Simulation summary

With PET-OMAD-S (machine-learned potential), we obtain for InAl2P2Sb (No. 44) a shear modulus (Hill average) of 29.40 GPa, a Young's modulus (Hill average) of 76.76 GPa, a Poisson's ratio (Hill average) of 0.305, a Vickers hardness (empirical estimate) of 4.439 GPa, a longitudinal speed of sound in a polycrystal of 5.138 km/s and a transverse speed of sound in a polycrystal of 2.719 km/s.
With SevenNet-l3i5 (machine-learned potential), we obtain for HgTl2PbBr4 (C2/m) (remark: doubtful: it relaxed to a cell whose proportions differ from the given one's by over 8%) a shear modulus (Hill average) of 2.75 GPa, a Young's modulus (Hill average) of 6.98 GPa, a Poisson's ratio (Hill average) of 0.268, a longitudinal speed of sound in a polycrystal of 1.195 km/s, a transverse speed of sound in a polycrystal of 0.673 km/s and an elastic Debye temperature of 65.84 K.
With PET-OMat-S (machine-learned potential), we obtain for MgV2O4 (R3m) (remark: not the ground state) a shear modulus (Hill average) of 55.76 GPa, a Young's modulus (Hill average) of 149.8 GPa, an elastic constant C11 of 256.3 GPa, an elastic constant C12 of 128.6 GPa, an elastic constant C13 of 103.4 GPa and an elastic constant C33 of 253.9 GPa.
With PET-OMAD-S (machine-learned potential), we obtain for Sc2ZnSnN4 (No. 6) a shear modulus (Hill average) of 46.93 GPa, a Young's modulus (Hill average) of 126.4 GPa, a Poisson's ratio (Hill average) of 0.347, a longitudinal speed of sound in a polycrystal of 6.345 km/s, a transverse speed of sound in a polycrystal of 3.072 km/s and an elastic Debye temperature of 428.8 K.
With EAM (force field), we obtain for Co2PdPt2 (No. 12) a shear modulus (Hill average) of 65.86 GPa, a Young's modulus (Hill average) of 181.1 GPa, a Poisson's ratio (Hill average) of 0.375, a longitudinal speed of sound in a polycrystal of 4.625 km/s, a transverse speed of sound in a polycrystal of 2.069 km/s and an elastic Debye temperature of 293.6 K.
With MACE-MPA-0 (machine-learned potential), we obtain for Li9Mg2ZnO3 (No. 164) a shear modulus (Hill average) of 26.40 GPa, a Young's modulus (Hill average) of 65.83 GPa, an elastic constant C11 of 83.50 GPa, an elastic constant C12 of 24.80 GPa, an elastic constant C13 of 21.59 GPa and an elastic constant C33 of 87.26 GPa.
Calculations on Fe3Pd3Co2 (No. 47) with SevenNet-0 (machine-learned potential) (remark: doubtful: it relaxed to a cell whose proportions differ from the given one's by over 8%) yield a shear modulus (Hill average) of 32.73 GPa, a Young's modulus (Hill average) of 90.09 GPa, a Poisson's ratio (Hill average) of 0.376, a longitudinal speed of sound in a polycrystal of 4.142 km/s, a transverse speed of sound in a polycrystal of 1.845 km/s and an elastic Debye temperature of 263.2 K.
With PET-MAD-S 1.6 (machine-learned potential), we obtain for Cu2CdGeS4 (P1) a shear modulus (Hill average) of 26.41 GPa, a Young's modulus (Hill average) of 70.44 GPa, a highest zone-centre vibration of the computed cell of 366.0 cm⁻¹, an energy relative to the I-42m order of 19.16 meV/atom, a Poisson's ratio (Hill average) of 0.333 and a longitudinal speed of sound in a polycrystal of 4.784 km/s.
With PET-MAD-S 1.6 (machine-learned potential), we obtain for Ta6InBi (Pm-3) (remark: doubtful: the cell is unstable against strain in DFT) a shear modulus (Hill average) of 66.01 GPa, a Young's modulus (Hill average) of 174.2 GPa, an elastic constant C11 of 316.5 GPa, an elastic constant C12 of 82.92 GPa, an elastic constant C44 of 44.17 GPa and a Poisson's ratio (Hill average) of 0.319.
Calculations on BaSrTe2O8 (No. 164) with DFT-PBEsol yield a shear modulus (Hill average) of 10.27 GPa, a Young's modulus (Hill average) of 28.67 GPa, an elastic constant C11 of 64.36 GPa, an elastic constant C12 of 42.87 GPa and an elastic constant C13 of 32.20 GPa.
Calculations on Ti2CrIr2NiAl2 (No. 115) with DFT-PBEsol yield a shear modulus (Hill average) of 90.07 GPa, a Young's modulus (Hill average) of 236.3 GPa, an elastic constant C11 of 355.8 GPa, an elastic constant C12 of 96.39 GPa, an elastic constant C13 of 175.4 GPa and an elastic constant C33 of 279.0 GPa.
Calculations on ScTi2MnO6 (No. 146) with SevenNet-l3i5 (machine-learned potential) yield a shear modulus (Hill average) of 55.62 GPa, a Young's modulus (Hill average) of 150.4 GPa, an elastic constant C11 of 265.7 GPa, an elastic constant C12 of 153.2 GPa, an elastic constant C13 of 122.4 GPa and an elastic constant C33 of 215.6 GPa.
With MACE-MPA-0 (machine-learned potential), we obtain for Mg2ZrNi4Ge (P4/mmm) a shear modulus (Hill average) of 37.82 GPa, a Young's modulus (Hill average) of 101.8 GPa, an elastic constant C11 of 179.5 GPa, an elastic constant C12 of 53.73 GPa, an elastic constant C13 of 97.09 GPa and an elastic constant C33 of 130.8 GPa.
With PET-OMAD-S (machine-learned potential), we obtain for YScTl2Se4 (No. 10) a shear modulus (Hill average) of 24.57 GPa, a Young's modulus (Hill average) of 62.44 GPa, a Poisson's ratio (Hill average) of 0.271, a longitudinal speed of sound in a polycrystal of 3.401 km/s, a transverse speed of sound in a polycrystal of 1.907 km/s and an elastic Debye temperature of 212.3 K.
Calculations on RbFeF6 (No. 148) with PET-OMat-S (machine-learned potential) yield a shear modulus (Hill average) of 7.18 GPa, a Young's modulus (Hill average) of 18.47 GPa, an elastic constant C11 of 27.29 GPa, an elastic constant C12 of 8.91 GPa, an elastic constant C13 of 6.80 GPa and an elastic constant C33 of 30.08 GPa.
Calculations on LiTiPO (No. 51) with PET-OMat-S (machine-learned potential) yield a shear modulus (Hill average) of 28.10 GPa, a Young's modulus (Hill average) of 73.86 GPa, a highest zone-centre vibration of the computed cell of 584.3 cm⁻¹, a Poisson's ratio (Hill average) of 0.314, a longitudinal speed of sound in a polycrystal of 6.005 km/s and a transverse speed of sound in a polycrystal of 3.127 km/s.
Calculations on Sc2Co4SnGe (No. 129) with PET-OMat-S (machine-learned potential) yield a shear modulus (Hill average) of 73.50 GPa, a Young's modulus (Hill average) of 187.9 GPa, an elastic constant C11 of 242.4 GPa, an elastic constant C12 of 71.99 GPa, an elastic constant C13 of 103.6 GPa and an elastic constant C33 of 228.1 GPa.
With PET-OMat-S (machine-learned potential), we obtain for Ca2SnN2 (C2/m) a shear modulus (Hill average) of 43.29 GPa, a Young's modulus (Hill average) of 107.1 GPa, a Poisson's ratio (Hill average) of 0.237, a longitudinal speed of sound in a polycrystal of 5.366 km/s, a transverse speed of sound in a polycrystal of 3.148 km/s and an elastic Debye temperature of 402.1 K.
Calculations on TiTa3 (No. 225) with EAM (force field) yield a shear modulus (Hill average) of 59.41 GPa, a Young's modulus (Hill average) of 158.7 GPa, an elastic constant C11 of 208.1 GPa, an elastic constant C12 of 137.3 GPa, an elastic constant C44 of 84.01 GPa and a Poisson's ratio (Hill average) of 0.336.
With PET-OMat-S (machine-learned potential), we obtain for Ti8Fe3Ag (P4/mmm) a shear modulus (Hill average) of 60.65 GPa, a Young's modulus (Hill average) of 158.0 GPa, an elastic constant C11 of 259.1 GPa, an elastic constant C12 of 59.79 GPa, an elastic constant C13 of 91.63 GPa and an elastic constant C33 of 196.9 GPa.
Calculations on AuPd4NiSn2 (Amm2) with SevenNet-0 (machine-learned potential) yield a shear modulus (Hill average) of 16.58 GPa, a Young's modulus (Hill average) of 47.85 GPa, a Poisson's ratio (Hill average) of 0.443, a longitudinal speed of sound in a polycrystal of 3.744 km/s, a transverse speed of sound in a polycrystal of 1.197 km/s and an elastic Debye temperature of 159.4 K.
With PET-MAD-S 1.6 (machine-learned potential), we obtain for Al6N3As2Bi (No. 8) a shear modulus (Hill average) of 37.89 GPa, a Young's modulus (Hill average) of 98.88 GPa, a Poisson's ratio (Hill average) of 0.305, a longitudinal speed of sound in a polycrystal of 5.472 km/s, a transverse speed of sound in a polycrystal of 2.900 km/s and an elastic Debye temperature of 373.2 K.
Calculations on MgHg4S3Se2 (No. 160) with DFT-PBEsol yield a shear modulus (Hill average) of 15.28 GPa, a Young's modulus (Hill average) of 41.97 GPa, an elastic constant C11 of 81.31 GPa, an elastic constant C12 of 45.06 GPa, an elastic constant C13 of 39.61 GPa and an elastic constant C33 of 85.75 GPa.
Calculations on BeAg2SnTe4 (P1) with MACE-MPA-0 (machine-learned potential) yield a shear modulus (Hill average) of 11.99 GPa, a Young's modulus (Hill average) of 32.61 GPa, a highest zone-centre vibration of the computed cell of 434.1 cm⁻¹, an energy relative to the I-42m order of 12.32 meV/atom, a Poisson's ratio (Hill average) of 0.360 and a longitudinal speed of sound in a polycrystal of 3.101 km/s.